Within DD-PBE0, amorphous ternary Ga-Zn-O oxide, Ga:Zn = 1:2 by atom count (remark: a learned potential made the glass) is found to have an electronic dielectric constant of 3.31. amorphous ternary In-Nb-O oxide, In:Nb = 5:1 by atom count was studied in DD-PBE0 (remark: a learned potential made the glass; not checked against measurements), where its electronic dielectric constant equals 4.14. amorphous SiO2 with 2.1 OSiMe3 and 2.1 OH per nm² was studied in r2SCAN on r2SCAN+rVV10 geometries (remark: one small patch, and a learned potential made the glass; the surface is metastable, as it has a lower form), where its electronic dielectric constant (in the middle of a thin slab, along its normal) equals 2.3. amorphous ternary In-Ga-O oxide, In:Ga = 1:2 by atom count was studied in DD-PBE0 (remark: a learned potential made the glass), where its electronic dielectric constant equals 3.52. Within DFT (r2SCAN), amorphous ternary In-Ga-O oxide, In:Ga = 1:1 by atom count (remark: a learned potential made the glass) is found to have an electronic dielectric constant of 3.98 and a density of 6.02 g/cm³. hydroxylated tetragonal SrTiO3(001), SrO-ended, with 3.3 OH that bridge two Sr and 3.3 lattice OH per nm² was studied in r2SCAN on r2SCAN+rVV10 geometries (remark: the real surface's full reconstruction is left out; the surface is metastable, as it has a lower form), where its electronic dielectric constant (in the middle of a thin slab, along its normal) equals 5.4. amorphous indium-gallium-zinc oxide with a cation ratio of In:Ga:Zn = 3:1:1 was studied in DFT (r2SCAN) (remark: a learned potential made the glass), where its electronic dielectric constant equals 4.26 and its density equals 6.27 g/cm³. amorphous ternary In-W-O oxide, In:W = 14:1 by atom count was studied in DD-PBE0 (remark: a learned potential made the glass; not checked against measurements), where its electronic dielectric constant equals 4.17. the hydroxylated anatase TiO2(001) surface (4.7 terminal OH/nm²) was studied in r2SCAN on r2SCAN+rVV10 geometries (remark: the real surface's full reconstruction is left out), where its electronic dielectric constant (in the middle of a thin slab, along its normal) equals 5.6.